Relaxed structures from a DFT study of Zr on Al's site at the 1/2⟨110⟩ edge dislocation in Al (Fm-3m)

They can include metastable forms and reference structures, such as a clean host or a free molecule. Learned potentials proposed many of the starting structures, and made any amorphous part.

The defect in the dipole's cell (Al743Zr), relaxed in PBEsol with the first 506 atoms held:
744
Lattice="44.2214 0 0 0.0733 27.8419 2.4589 0 0 9.8355" pbc="T T T"
Al 5.705 1.381 0.748
Al 17.616 1.38 0.744
Al 8.663 1.494 0.717
Al 11.652 1.538 0.703
Al 14.649 1.497 0.713
Al 26.454 0.918 0.82
Al 23.516 1.069 0.798
Al 2.763 1.239 0.775
Al 20.571 1.227 0.774
Al 29.549 7.71 0.784
Al 32.38 7.662 0.786
Al 35.214 7.672 0.785
Al 38.047 7.735 0.78
Al 26.724 7.805 0.781
Al 40.875 7.838 0.775
Al 23.913 7.932 0.781
Al 43.688 7.966 0.775
Al 2.254 8.104 0.787
Al 21.132 8.079 0.795
Al 18.395 8.247 0.841
Al 4.997 8.258 0.827
Al 7.69 8.405 0.917
Al 15.707 8.394 0.939
Al 10.361 8.413 1.019
Al 13.035 8.398 1.031
Al 7.086 3.719 1.524
Al 16.238 3.718 1.517
Al 10.112 3.793 1.476
Al 13.195 3.79 1.47
Al 27.994 3.139 1.628
Al 25.085 3.265 1.61
Al 42.499 3.298 1.605
Al 1.188 3.435 1.587
Al 22.164 3.411 1.589
Al 4.118 3.578 1.564
Al 19.221 3.568 1.561
Al 30.992 10.008 1.591
Al 33.796 9.988 1.591
Al 36.602 10.023 1.591
Al 28.193 10.083 1.593
Al 39.405 10.11 1.591
Al 25.406 10.202 1.598
Al 42.198 10.234 1.595
Al 0.751 10.38 1.605
Al 22.637 10.352 1.61
Al 3.505 10.539 1.625
Al 19.889 10.521 1.634
Al 22.864 17.443 1.628
Al 3.306 17.599 1.646
Al 20.097 17.596 1.641
Al 6.101 17.719 1.649
Al 17.312 17.719 1.646
Al 8.904 17.8 1.65
Al 11.71 17.828 1.65
Al 14.514 17.8 1.649
Al 6.241 10.697 1.658
Al 17.155 10.689 1.668
Al 8.977 10.79 1.696
Al 11.7 10.8 1.716
Al 14.421 10.78 1.704
Al 11.655 6.036 2.095
Al 8.524 6.027 2.199
Al 14.783 6.018 2.173
Al 5.454 5.922 2.335
Al 17.883 5.912 2.322
Al 32.364 5.342 2.441
Al 29.497 5.393 2.436
Al 35.23 5.352 2.439
Al 38.097 5.42 2.431
Al 26.625 5.492 2.425
Al 40.967 5.527 2.42
Al 23.745 5.62 2.411
Al 43.842 5.652 2.407
Al 2.512 5.784 2.388
Al 20.845 5.761 2.386
Al 26.855 12.482 2.41
Al 24.095 12.63 2.425
Al 43.51 12.657 2.426
Al 2.047 12.819 2.445
Al 21.346 12.799 2.448
Al 1.468 26.739 2.443
Al 22.008 26.727 2.445
Al 4.394 26.88 2.424
Al 19.069 26.879 2.423
Al 7.321 27.003 2.404
Al 16.133 27.007 2.401
Al 4.802 12.976 2.467
Al 18.598 12.964 2.473
Al 7.563 13.094 2.491
Al 10.326 13.146 2.512
Al 13.083 13.143 2.515
Al 15.841 13.085 2.497
Al 21.592 19.866 2.459
Al 4.633 19.992 2.464
Al 18.784 19.995 2.46
Al 7.463 20.091 2.46
Al 10.297 20.148 2.455
Al 13.13 20.15 2.454
Al 15.961 20.096 2.456
Al 24.955 26.569 2.469
Al 22.045 1.147 3.245
Al 1.297 1.166 3.244
Al 4.233 1.311 3.221
Al 19.095 1.305 3.219
Al 7.181 1.444 3.191
Al 16.135 1.446 3.186
Al 10.153 1.526 3.166
Al 13.155 1.528 3.164
Al 30.964 7.679 3.245
Al 33.797 7.66 3.245
Al 36.631 7.697 3.241
Al 28.135 7.753 3.241
Al 39.463 7.782 3.236
Al 25.316 7.866 3.239
Al 42.284 7.9 3.233
Al 0.865 8.034 3.237
Al 22.517 8.003 3.244
Al 25.527 14.91 3.235
Al 24.986 0.992 3.268
Al 3.632 8.179 3.261
Al 19.757 8.16 3.271
Al 6.349 8.34 3.325
Al 17.047 8.333 3.343
Al 0.611 15.098 3.266
Al 22.78 15.08 3.26
Al 20.027 15.244 3.281
Al 3.373 15.255 3.282
Al 6.145 15.385 3.292
Al 17.263 15.379 3.293
Al 8.927 15.467 3.3
Al 11.709 15.494 3.305
Al 14.488 15.464 3.302
Al 23.22 22.108 3.301
Al 3.112 22.243 3.283
Al 20.329 22.245 3.282
Al 5.983 22.359 3.272
Al 8.851 22.444 3.263
Al 14.583 22.448 3.261
Al 17.453 22.364 3.269
Al 11.717 22.477 3.258
Al 9.027 8.428 3.433
Al 11.697 8.394 3.499
Al 14.37 8.41 3.452
Al 11.652 3.796 3.923
Al 2.65 3.506 4.036
Al 20.697 3.488 4.035
Al 17.735 3.647 4
Al 5.596 3.651 4.005
Al 8.59 3.769 3.958
Al 14.726 3.768 3.95
Al 32.394 9.991 4.05
Al 35.199 9.999 4.049
Al 38.005 10.061 4.05
Al 26.541 3.199 4.078
Al 23.627 3.337 4.059
Al 43.952 3.366 4.055
Al 29.592 10.04 4.051
Al 26.798 10.138 4.054
Al 40.803 10.168 4.051
Al 24.019 10.274 4.062
Al 43.587 10.305 4.057
Al 21.261 10.434 4.079
Al 2.13 10.458 4.072
Al 4.874 10.62 4.099
Al 18.521 10.609 4.109
Al 15.787 10.747 4.146
Al 7.609 10.757 4.136
Al 24.239 17.359 4.075
Al 1.915 17.529 4.102
Al 21.483 17.522 4.095
Al 4.702 17.663 4.107
Al 18.706 17.662 4.103
Al 7.502 17.765 4.108
Al 10.307 17.821 4.109
Al 13.113 17.821 4.108
Al 15.914 17.766 4.107
Al 21.895 24.46 4.102
Al 4.472 24.598 4.084
Al 18.979 24.6 4.082
Al 7.372 24.71 4.068
Al 16.072 24.715 4.065
Al 10.271 24.779 4.057
Al 13.17 24.782 4.056
Al 10.341 10.801 4.169
Al 13.059 10.794 4.173
Al 10.096 6.039 4.586
Al 13.213 6.032 4.57
Al 6.968 5.985 4.738
Al 16.353 5.978 4.715
Al 19.376 5.836 4.822
Al 3.973 5.853 4.828
Al 11.724 27.094 4.846
Al 33.797 5.339 4.899
Al 28.062 5.438 4.89
Al 30.931 5.361 4.898
Al 36.663 5.38 4.894
Al 39.532 5.47 4.885
Al 25.187 5.554 4.878
Al 42.403 5.588 4.873
Al 1.063 5.718 4.858
Al 22.299 5.689 4.859
Al 28.239 12.423 4.863
Al 25.473 12.552 4.875
Al 0.669 12.738 4.894
Al 22.72 12.714 4.894
Al 3.424 12.899 4.914
Al 19.973 12.884 4.919
Al 6.181 13.042 4.938
Al 17.221 13.032 4.944
Al 22.986 19.793 4.912
Al 3.223 19.931 4.925
Al 20.191 19.933 4.919
Al 6.047 20.046 4.921
Al 17.374 20.05 4.917
Al 8.88 20.126 4.916
Al 14.546 20.129 4.914
Al 11.713 20.156 4.913
Al 23.481 26.648 4.915
Al 2.931 26.811 4.892
Al 20.538 26.804 4.893
Al 5.857 26.946 4.872
Al 17.601 26.947 4.871
Al 8.787 27.05 4.854
Al 14.664 27.054 4.852
Al 8.945 13.128 4.961
Al 14.462 13.121 4.967
Al 11.705 13.151 4.976
Al 8.663 1.494 5.635
Al 11.652 1.538 5.621
Al 14.649 1.497 5.631
Al 26.454 0.919 5.738
Al 23.516 1.069 5.716
Al 2.763 1.239 5.692
Al 20.571 1.227 5.692
Al 5.705 1.381 5.666
Al 17.616 1.38 5.662
Al 29.549 7.71 5.702
Al 32.38 7.662 5.704
Al 35.214 7.672 5.702
Al 38.047 7.735 5.698
Al 26.724 7.805 5.698
Al 40.875 7.838 5.693
Al 23.913 7.932 5.698
Al 43.688 7.966 5.693
Al 2.254 8.104 5.704
Al 21.132 8.079 5.712
Al 4.997 8.258 5.745
Al 24.154 14.994 5.707
Al 1.99 15.178 5.734
Al 21.405 15.164 5.73
Al 4.758 15.325 5.746
Al 18.647 15.317 5.747
Al 21.772 22.178 5.749
Al 4.548 22.304 5.736
Al 18.89 22.308 5.734
Al 7.418 22.407 5.726
Al 16.018 22.412 5.723
Al 10.284 22.468 5.719
Al 13.15 22.47 5.718
Al 18.395 8.247 5.759
Al 7.69 8.405 5.835
Al 7.536 15.433 5.756
Al 15.876 15.428 5.757
Al 10.318 15.488 5.762
Al 13.099 15.486 5.763
Al 10.361 8.413 5.937
Al 13.035 8.397 5.948
Al 15.707 8.394 5.856
Al 7.086 3.719 6.442
Al 16.238 3.718 6.435
Al 10.112 3.792 6.393
Al 13.195 3.789 6.388
Al 27.994 3.139 6.546
Al 25.085 3.265 6.528
Al 42.499 3.298 6.522
Al 1.188 3.435 6.505
Al 22.164 3.411 6.507
Al 4.118 3.578 6.481
Al 19.221 3.568 6.479
Al 30.992 10.008 6.509
Al 33.796 9.988 6.508
Al 36.602 10.023 6.508
Al 28.193 10.083 6.511
Al 39.405 10.11 6.509
Al 25.406 10.202 6.516
Al 42.198 10.234 6.512
Al 0.751 10.38 6.522
Al 22.637 10.352 6.528
Al 3.505 10.539 6.543
Al 22.864 17.443 6.545
Al 20.435 24.532 6.55
Al 5.922 24.658 6.534
Al 17.525 24.662 6.532
Al 8.822 24.752 6.52
Al 11.72 24.79 6.514
Al 14.621 24.756 6.518
Al 19.889 10.521 6.552
Al 6.241 10.697 6.576
Al 17.155 10.689 6.586
Al 8.977 10.79 6.614
Al 11.7 10.8 6.634
Al 14.421 10.78 6.622
Al 3.306 17.599 6.564
Al 20.097 17.596 6.559
Al 6.101 17.719 6.567
Al 17.312 17.719 6.564
Al 8.904 17.8 6.567
Al 11.71 17.828 6.567
Al 14.514 17.8 6.566
Al 23.359 24.385 6.572
Al 3.02 24.534 6.551
Al 11.655 6.036 7.013
Al 8.525 6.027 7.116
Al 14.782 6.018 7.09
Al 17.883 5.912 7.24
Al 38.097 5.42 7.349
Al 26.625 5.492 7.343
Al 40.967 5.527 7.338
Al 23.745 5.62 7.328
Al 43.842 5.652 7.325
Al 2.512 5.784 7.306
Al 20.845 5.761 7.304
Al 5.454 5.922 7.253
Al 26.855 12.481 7.327
Al 24.095 12.63 7.343
Al 43.51 12.657 7.344
Al 4.394 26.88 7.342
Al 19.069 26.879 7.341
Al 7.321 27.003 7.321
Al 16.133 27.007 7.319
Al 10.255 27.081 7.307
Al 13.195 27.084 7.307
Al 32.364 5.342 7.358
Al 29.497 5.393 7.354
Al 35.23 5.352 7.356
Al 2.047 12.819 7.362
Al 21.346 12.799 7.365
Al 4.802 12.976 7.385
Al 18.598 12.964 7.391
Al 7.563 13.094 7.408
Al 10.326 13.146 7.43
Al 13.083 13.143 7.433
Al 15.841 13.085 7.415
Al 21.592 19.866 7.376
Al 4.633 19.992 7.382
Al 18.784 19.995 7.377
Al 7.463 20.091 7.377
Al 10.297 20.148 7.373
Al 13.13 20.15 7.372
Al 15.961 20.096 7.374
Al 24.955 26.569 7.387
Al 1.468 26.739 7.361
Al 22.008 26.727 7.363
Al 4.233 1.311 8.139
Al 19.095 1.305 8.136
Al 7.181 1.444 8.108
Al 16.135 1.446 8.104
Al 10.153 1.526 8.083
Al 13.154 1.528 8.081
Al 24.986 0.992 8.185
Al 22.045 1.147 8.163
Al 1.297 1.166 8.161
Al 30.964 7.68 8.162
Al 33.797 7.66 8.162
Al 36.631 7.697 8.159
Al 28.135 7.753 8.158
Al 39.463 7.782 8.153
Al 25.316 7.866 8.156
Al 42.284 7.9 8.15
Al 0.865 8.034 8.155
Al 22.518 8.003 8.161
Al 3.632 8.179 8.178
Al 19.757 8.159 8.188
Al 6.349 8.34 8.242
Al 25.527 14.91 8.153
Al 0.611 15.098 8.184
Al 22.78 15.08 8.178
Al 20.027 15.244 8.198
Al 3.373 15.255 8.199
Al 6.145 15.385 8.21
Al 17.263 15.379 8.211
Al 8.927 15.467 8.218
Al 11.709 15.494 8.223
Al 14.488 15.464 8.22
Al 23.22 22.108 8.219
Al 3.112 22.243 8.201
Al 20.329 22.245 8.2
Al 5.983 22.359 8.19
Al 8.851 22.444 8.18
Al 14.583 22.448 8.178
Al 17.453 22.364 8.187
Al 11.717 22.477 8.176
Al 17.047 8.334 8.26
Al 9.026 8.428 8.35
Al 11.697 8.394 8.416
Al 14.37 8.41 8.369
Al 11.652 3.796 8.841
Al 17.735 3.647 8.917
Al 5.597 3.651 8.922
Al 8.59 3.769 8.875
Al 14.726 3.768 8.867
Al 26.541 3.199 8.996
Al 23.627 3.337 8.976
Al 43.952 3.366 8.972
Al 2.649 3.506 8.953
Al 20.697 3.488 8.953
Al 29.592 10.04 8.968
Al 32.394 9.991 8.967
Al 35.199 9.999 8.967
Al 26.798 10.138 8.971
Al 38.005 10.061 8.967
Al 40.803 10.168 8.969
Al 24.019 10.274 8.979
Al 43.587 10.305 8.975
Al 21.261 10.434 8.996
Al 2.13 10.458 8.99
Al 4.874 10.62 9.017
Al 18.522 10.609 9.026
Al 24.239 17.359 8.993
Al 1.915 17.529 9.019
Al 21.483 17.522 9.012
Al 4.702 17.663 9.024
Al 18.706 17.662 9.021
Al 7.502 17.765 9.025
Al 10.307 17.821 9.026
Al 13.113 17.821 9.025
Al 15.914 17.766 9.024
Al 21.895 24.46 9.019
Al 4.472 24.598 9.001
Al 18.979 24.6 8.999
Al 7.372 24.71 8.985
Al 16.072 24.715 8.983
Al 10.271 24.779 8.975
Al 13.17 24.782 8.974
Al 15.787 10.747 9.063
Al 7.609 10.757 9.053
Al 10.341 10.801 9.086
Al 13.059 10.794 9.09
Al 10.095 6.039 9.503
Al 13.213 6.032 9.488
Al 16.352 5.978 9.631
Al 19.376 5.836 9.739
Al 3.973 5.853 9.745
Al 6.968 5.985 9.654
Al 33.797 5.339 9.816
Al 28.062 5.438 9.807
Al 30.931 5.361 9.815
Al 36.663 5.38 9.811
Al 39.532 5.47 9.802
Al 25.187 5.554 9.795
Al 42.403 5.588 9.79
Al 1.063 5.718 9.775
Al 22.299 5.689 9.777
Al 28.239 12.423 9.78
Al 25.473 12.552 9.792
Al 0.669 12.738 9.811
Al 22.72 12.714 9.812
Al 3.424 12.899 9.832
Al 19.973 12.884 9.837
Al 22.986 19.793 9.829
Al 3.223 19.932 9.842
Al 20.191 19.933 9.836
Al 6.047 20.046 9.838
Al 17.374 20.05 9.834
Al 8.88 20.126 9.833
Al 14.546 20.129 9.831
Al 11.713 20.156 9.83
Al 23.481 26.648 9.833
Al 2.931 26.811 9.81
Al 20.538 26.804 9.81
Al 5.857 26.946 9.79
Al 17.601 26.948 9.788
Al 8.787 27.05 9.771
Al 11.724 27.094 9.764
Al 14.664 27.054 9.77
Al 6.181 13.042 9.855
Al 17.221 13.032 9.861
Al 8.945 13.128 9.878
Al 14.462 13.122 9.884
Al 11.705 13.151 9.893
Al 24.154 14.994 10.624
Al 21.405 15.164 10.648
Al 7.418 22.407 10.643
Al 16.018 22.412 10.64
Al 10.284 22.468 10.636
Al 13.15 22.47 10.635
Al 1.99 15.178 10.651
Al 4.758 15.325 10.664
Al 18.647 15.317 10.664
Al 7.536 15.433 10.673
Al 15.876 15.428 10.674
Al 10.318 15.488 10.68
Al 13.099 15.486 10.681
Al 21.772 22.178 10.667
Al 4.548 22.304 10.654
Al 18.89 22.308 10.651
Al 17.525 24.662 11.449
Al 8.822 24.751 11.437
Al 11.72 24.79 11.431
Al 14.621 24.756 11.435
Al 23.359 24.385 11.489
Al 3.02 24.534 11.468
Al 20.435 24.532 11.468
Al 5.922 24.658 11.452
Al 10.255 27.081 12.225
Al 13.195 27.084 12.224
Al 29.394 0.791 0.844
Al 38.206 0.83 0.841
Al 41.134 0.959 0.817
Al 44.058 1.096 0.796
Al 32.334 0.723 0.859
Al 35.275 0.74 0.855
Al 31.059 17.021 1.525
Al 33.77 16.968 1.518
Al 33.8 3.024 1.647
Al 30.899 3.051 1.64
Al 36.696 3.073 1.64
Al 39.599 3.176 1.622
Al 36.522 17.026 1.552
Al 28.334 17.105 1.558
Al 39.248 17.153 1.601
Al 25.605 17.269 1.598
Al 41.987 17.307 1.626
Al 0.527 17.455 1.641
Al 35.06 19.268 2.166
Al 32.405 19.405 2.17
Al 29.751 19.415 2.255
Al 32.403 12.319 2.394
Al 35.186 12.331 2.4
Al 29.625 12.377 2.397
Al 37.968 12.388 2.407
Al 40.746 12.511 2.413
Al 27.083 19.54 2.377
Al 37.701 19.499 2.402
Al 40.444 19.599 2.447
Al 24.363 19.718 2.439
Al 43.233 19.728 2.461
Al 1.812 19.865 2.466
Al 30.883 26.308 2.527
Al 33.891 26.282 2.532
Al 36.882 26.34 2.518
Al 27.919 26.412 2.499
Al 39.842 26.468 2.491
Al 42.768 26.599 2.466
Al 31.035 14.687 3.184
Al 33.787 14.66 3.187
Al 36.558 14.697 3.207
Al 28.277 14.769 3.208
Al 39.32 14.789 3.227
Al 42.076 14.939 3.247
Al 30.863 0.748 3.308
Al 33.801 0.725 3.317
Al 27.928 0.845 3.289
Al 36.745 0.785 3.309
Al 39.671 0.894 3.284
Al 42.595 1.025 3.264
Al 26.158 21.96 3.343
Al 41.57 21.985 3.325
Al 0.234 22.113 3.298
Al 38.565 21.881 3.427
Zr 35.519 21.671 3.533
Al 29.186 21.826 3.455
Al 32.446 21.791 3.558
Al 32.437 17.032 3.974
Al 35.149 16.98 4.005
Al 29.712 17.065 3.995
Al 37.887 17.082 4.029
Al 26.973 17.183 4.038
Al 32.348 3.034 4.102
Al 35.248 3.047 4.1
Al 29.447 3.087 4.095
Al 38.15 3.125 4.089
Al 41.049 3.236 4.073
Al 40.621 17.219 4.072
Al 43.366 17.38 4.092
Al 39.938 24.191 4.146
Al 24.833 24.306 4.125
Al 42.883 24.332 4.125
Al 1.568 24.466 4.1
Al 30.862 24.017 4.191
Al 33.935 24.041 4.237
Al 36.963 24.085 4.207
Al 27.798 24.151 4.165
Al 31.13 19.439 4.648
Al 33.817 19.431 4.645
Al 36.483 19.312 4.845
Al 28.444 19.466 4.779
Al 31.013 12.342 4.853
Al 33.794 12.316 4.854
Al 36.577 12.354 4.859
Al 39.36 12.442 4.868
Al 42.129 12.582 4.878
Al 39.158 19.49 4.883
Al 25.739 19.633 4.873
Al 41.865 19.661 4.917
Al 0.415 19.801 4.924
Al 26.433 26.49 4.941
Al 41.299 26.527 4.939
Al 44.231 26.67 4.912
Al 29.409 26.341 4.975
Al 32.39 26.278 4.994
Al 35.391 26.314 5.01
Al 38.359 26.399 4.965
Al 32.413 14.664 5.639
Al 41.135 0.959 5.732
Al 44.057 1.095 5.712
Al 29.659 14.724 5.65
Al 35.173 14.66 5.657
Al 37.939 14.726 5.675
Al 26.902 14.833 5.679
Al 40.698 14.862 5.696
Al 43.453 15.019 5.718
Al 1.675 22.178 5.748
Al 32.335 0.729 5.771
Al 29.394 0.791 5.759
Al 35.274 0.752 5.778
Al 38.206 0.837 5.756
Al 40.089 21.913 5.81
Al 24.683 22.035 5.773
Al 43.016 22.052 5.773
Al 27.669 21.885 5.856
Al 30.829 21.805 5.978
Al 37.092 21.785 5.961
Al 33.958 21.776 6.085
Al 31.081 17.047 6.433
Al 33.792 16.999 6.439
Al 39.6 3.177 6.54
Al 36.519 16.995 6.482
Al 28.347 17.115 6.473
Al 39.257 17.133 6.52
Al 25.61 17.272 6.517
Al 41.994 17.298 6.546
Al 33.799 3.029 6.562
Al 30.898 3.051 6.559
Al 36.698 3.077 6.555
Al 0.528 17.456 6.556
Al 29.328 24.069 6.63
Al 38.45 24.131 6.642
Al 26.308 24.227 6.602
Al 41.404 24.255 6.584
Al 0.117 24.399 6.572
Al 32.403 24.021 6.7
Al 35.465 24.036 6.697
Al 32.461 19.444 7.084
Al 35.12 19.339 7.206
Al 29.787 19.432 7.164
Al 32.404 12.322 7.311
Al 35.186 12.327 7.317
Al 29.625 12.376 7.316
Al 37.969 12.39 7.324
Al 40.745 12.509 7.332
Al 37.807 19.413 7.297
Al 27.097 19.546 7.289
Al 40.499 19.579 7.37
Al 24.368 19.717 7.356
Al 43.245 19.731 7.382
Al 1.817 19.866 7.385
Al 30.895 26.301 7.442
Al 27.918 26.409 7.416
Al 39.832 26.462 7.405
Al 42.766 26.596 7.381
Al 33.898 26.289 7.47
Al 36.875 26.355 7.455
Al 31.033 14.682 8.097
Al 33.79 14.654 8.101
Al 36.557 14.68 8.129
Al 28.278 14.769 8.121
Al 39.319 14.787 8.147
Al 33.806 0.729 8.235
Al 27.925 0.849 8.208
Al 30.862 0.752 8.227
Al 36.739 0.786 8.227
Al 39.673 0.896 8.203
Al 42.596 1.027 8.182
Al 42.073 14.941 8.17
Al 41.559 21.985 8.249
Al 0.241 22.114 8.218
Al 38.615 21.854 8.316
Al 26.155 21.958 8.259
Al 29.224 21.823 8.384
Al 35.51 21.775 8.444
Al 32.349 21.783 8.511
Al 32.424 17.005 8.895
Al 35.146 16.985 8.904
Al 29.708 17.061 8.911
Al 32.35 3.031 9.021
Al 35.248 3.044 9.02
Al 29.448 3.087 9.014
Al 38.147 3.122 9.007
Al 41.051 3.237 8.992
Al 37.884 17.065 8.958
Al 26.975 17.183 8.953
Al 40.618 17.226 8.993
Al 43.368 17.382 9.01
Al 24.829 24.306 9.043
Al 42.878 24.33 9.037
Al 1.573 24.467 9.021
Al 30.824 24.038 9.126
Al 27.809 24.142 9.076
Al 36.97 24.084 9.136
Al 39.95 24.198 9.062
Al 33.918 24.027 9.171
Al 31.086 19.415 9.577
Al 33.752 19.38 9.562
Al 36.439 19.362 9.662
Al 28.422 19.459 9.693
Al 31.012 12.34 9.77
Al 33.795 12.314 9.771
Al 36.578 12.347 9.779
Al 39.359 12.446 9.787
Al 42.129 12.583 9.796
Al 39.104 19.52 9.82
Al 25.732 19.633 9.79
Al 41.843 19.666 9.842
Al 0.411 19.798 9.843
Al 41.309 26.535 9.85
Al 44.233 26.669 9.831
Al 32.381 26.294 9.91
Al 35.392 26.308 9.918
Al 29.394 26.354 9.888
Al 38.368 26.411 9.885
Al 26.434 26.487 9.86
Al 32.407 14.65 10.552
Al 29.652 14.714 10.568
Al 35.174 14.658 10.575
Al 37.94 14.724 10.597
Al 26.898 14.831 10.595
Al 40.694 14.87 10.618
Al 43.45 15.023 10.636
Al 24.682 22.036 10.694
Al 43.013 22.047 10.684
Al 1.674 22.177 10.668
Al 37.056 21.821 10.803
Al 27.656 21.879 10.758
Al 40.068 21.932 10.751
Al 33.934 21.76 10.916
Al 30.835 21.786 10.953
Al 38.483 24.143 11.539
Al 26.312 24.225 11.514
Al 41.425 24.267 11.51
Al 0.117 24.396 11.486
Al 32.359 24.04 11.582
Al 35.447 24.025 11.616
Al 29.309 24.073 11.559
